First-principles data

## intermetallic Mn2CoAl (F-43m, No. 216), W(Co), 1 in 8
r²SCAN results
remark: doubtful
substitution energy: 1.02 eV

## tantalum vanadium nitride (TaVN) (P3m1, No. 156), Mo(Ta), 1 in 9
PET-OMat-S (machine-learned potential) results
substitution energy: 0.76 eV

## K2AuAgO4 (Pm), Cu substituting for Ag, 1 in 4
rMS-RPBEl results
remark: doubtful: it includes the strain energy of another functional's geometry
substitution energy: -1.06 eV

## NbCrN (P4/nmm), Se substituting for N, 1 in 8
r²SCAN+SOC results
substitution energy: 4.15 eV

## Zn2SiO4 (I-42d), Fe substituting for Zn, 1 in 12
HSE results
substitution energy: 0.03 eV

## rubidium silver oxide (RbAgO2) (C2/c, No. 15), N(O), 1 in 16
r²SCAN+D4 results
remark: doubtful: it includes the strain energy of another functional's geometry
substitution energy: 3.63 eV

## TiAl2 (I41/amd), Sb substituting for Al (next to 8 Al and 4 Ti), 1 in 16
PET-OMat-S (machine-learned potential) results
substitution energy: 1.23 eV

## intermetallic TaNi6In (P4/mmm, No. 123), Ag(Ni) (next to 2 In, 8 Ni and 2 Ta), 1 in 24
HSE results
substitution energy: 1.38 eV

## Rb2FeSe2O6 (R-3m), In substituting for Fe, 1 in 4
r²SCAN+rVV10 results
remark: doubtful: it includes the strain energy of another functional's geometry
substitution energy: 0.91 eV

## rock-salt ScS (Fm-3m), Hf substituting for Sc, 1 in 16
r²SCAN results
substitution energy: 1.66 eV

## Mn3Al9Si (P63/mmc), Ag substituting for Mn, 1 in 6
AM05 results
remark: doubtful: it includes the strain energy of another functional's geometry
substitution energy: 1.88 eV

## A15 Cr3Rh (Pm-3n, No. 223), Ru(Rh), 1 in 8
HSE results
remark: doubtful: the cells may be in different spin or electronic states, so their differences needn't come from the stated change
substitution energy: -0.19 eV

## barium magnesium silver germanide (BaMg2AgGe) (I4mm, No. 107), Si(Ge), 1 in 5
HSE results
remark: doubtful: it includes the strain energy of another functional's geometry
substitution energy: 0.43 eV

## alpha-AgGaO2 (R-3m), H substituting for O, 1 in 14
GGA-PBEsol results
substitution energy: 3.88 eV

## intermetallic PdAl2 (Fm-3m, No. 225), Sb(Pd), 1 in 16
OFR2 results
remark: doubtful: it includes the strain energy of another functional's geometry
substitution energy: 1.82 eV

## Cu2HgSiSTe3 (Cm, No. 8), Sb(Te) (site 1 of 2), 1 in 12
SOGGA results
remark: doubtful: it includes the strain energy of another functional's geometry
substitution energy: 0.67 eV

## Ti3ZnAl2 (P4/mmm), Pb substituting for Al, 1 in 18
r²SCAN results
substitution energy: 1.16 eV

## cubic strontium titanate (Pm-3m, No. 221), Gd(Sr), 1 in 8
GGA-PBEsol results
remark: doubtful: the cell's symmetry or starting geometry may have kept it from a lower structure
substitution energy: -0.34 eV

## Nb2W2S5Se3 (P1, No. 1), Br(Se) (site 1 of 3), 1 in 6
HSE results
remark: doubtful: it includes the strain energy of another functional's geometry
substitution energy: 1.04 eV

## LiMnSb (P4/nmm), Se substituting for Sb, 1 in 8
HSE results
remark: doubtful: it includes the strain energy of another functional's geometry
substitution energy: -0.23 eV

## V2Pt2SSe7 (Pm), Te substituting for Se (site 2 of 7), 1 in 14
r²SCAN results
remark: doubtful: it includes the strain energy of another functional's geometry
substitution energy: 0.49 eV

## CdSb2O6 (P-31m), As substituting for Sb, 1 in 6
revTPSS results
substitution energy: 0.95 eV

## Ba2ZnNAs (P21/m), In substituting for Zn, 1 in 8
SevenNet-0 (machine-learned potential) results
substitution energy: 0.55 eV

## magnesium manganese iridium boride (Mg2MnIr5B2) (P4/mbm, No. 127), Ru(Ir) (4-fold site), 1 in 20
HSE results
remark: not the ground state
substitution energy: 0.54 eV

## Y2V2O7 (Fd-3m), Sc substituting for V, 1 in 8
GGA-PBEsol results
substitution energy: -2.77 eV

## calcium iridium nickel oxide (Ca2IrNiO6) (C2/m, No. 12), Ru(Ir), 1 in 4
r²SCAN+rVV10 results
remark: doubtful: it includes the strain energy of another functional's geometry
substitution energy: -0.74 eV

## SiO2 (I-42d), Pt substituting for Si, 1 in 16
GGA-PBEsol results
substitution energy: 10.76 eV

## intermetallic PtCu3Zn4 (Pmma, No. 51), Al(Zn) (site 2 of 2), 1 in 16
MS-PBEl results
remark: doubtful: it includes the strain energy of another functional's geometry
substitution energy: -0.62 eV

## Hg4SSe3 (P3m1), As substituting for S, 1 in 4
r²SCAN results
substitution energy: 1.14 eV

## intermetallic Ba3Mg4La (P4/mmm, No. 123), Y(La), 1 in 4
HSE results
substitution energy: 0.20 eV

## cubic Laves phase LaAl2 (Fd-3m), In substituting for Al, 1 in 16
DFT-LDA results
remark: doubtful: it includes the strain energy of another functional's geometry
substitution energy: 0.01 eV

## calcium iridium oxide (Ca5Ir3O12) (P-62m, No. 189), Se(O) (4-fold site), 1 in 24
GGA-PBEsol results
substitution energy: 2.95 eV